Calculated properties

With r2SCAN, we obtain for cubic cesium potassium copper fluoride (CsK₄Cu₃F₁₂) [Im-3, #204] a μ_Cu of 0.51 μB and a μ_F of 0.04 μB. With r2SCAN, we obtain for orthorhombic copper nickel palladium selenide (CuNiPdSe₄) [Imma, #74] a μ_Ni of 0.84 μB and a μ_Pd of 0.04 μB. Calculations on monoclinic CeSbOS₂ [P2₁/m, #11] with r²SCAN+rVV10 yield a μ_Ce of 0.76 μB. Calculations on rhombohedral thallium bismuth chromium oxide (TlBi₂CrO₆) [R3, #146] with r²SCAN+U yield a μ_Cr of 2.45 μB. With r²SCAN+rVV10, we obtain for monoclinic manganese iron selenide (MnFeSe₄) [C2/m, #12] a μ_Mn of 3.27 μB. With r²SCAN+rVV10, we obtain for Na2TlPuCl6 [R3] a μ_Pu of 4.71 μB. With r²SCAN+U, we obtain for triclinic indium uranium tin bromide (In₂USnBr₈) [P-1, #2] a μ_U of 1.97 μB. With r²SCAN+U, we obtain for TlUCl4 [C2/c] a μ_U of 2.62 μB.